DFT results

Ta2HfSi2C5 in P3m1, trigonal
functional: PBEsol
remark: without LO-TO splitting
top zone-centre optical mode: 748 1/cm

Li2TlSbBr6 in R-3, rhombohedral
functional: HSE06
remark: without LO-TO splitting
top zone-centre optical mode: 248 1/cm

Ba2ScFeO6 in Fm-3m, cubic
functional: AM05
remark: not the ground state; without LO-TO splitting
top zone-centre optical mode: 704 1/cm

CuZnHgBSe4 in I-4, on the lattice of CuZnHgBS4
functional: MACE-MPA-0 (machine-learned potential)
remark: without LO-TO splitting
top zone-centre optical mode: 636 1/cm

Nb2B in R3m, rhombohedral, at the lattice parameters of Zr2B
functional: PBEsol
remark: without LO-TO splitting
top zone-centre optical mode: 656 1/cm

BaSWO6 in P3, trigonal
functional: PBEsol
remark: without LO-TO splitting
top zone-centre optical mode: 977 1/cm

hexagonal Pd2Ge in P-62m
functional: PET-OMat-S (machine-learned potential)
remark: without LO-TO splitting
top zone-centre optical mode: 223 1/cm

HgO in P3_221, trigonal, +1.5% (11-20) biaxial strain
functional: HSE06+D3(BJ)
remark: without LO-TO splitting
top zone-centre optical mode: 637 1/cm

K2SiCl6 in Fm-3m, cubic
functional: WC
remark: without LO-TO splitting
top zone-centre optical mode: 429 1/cm

ordered TiS0.5Se1.5 in Pm, monoclinic, ε_[100] = +1.5%, uniaxial
functional: rVV10
remark: without LO-TO splitting
top zone-centre optical mode: 327 1/cm

MgLaAu2Zn2 in P-3m1, trigonal
functional: SevenNet-0 (machine-learned potential)
remark: without LO-TO splitting
top zone-centre optical mode: 168 1/cm

CsCl-type LiPd, +1% (111) biaxial strain
functional: PET-MAD-S 1.6 (machine-learned potential)
remark: without LO-TO splitting
top zone-centre optical mode: 387 1/cm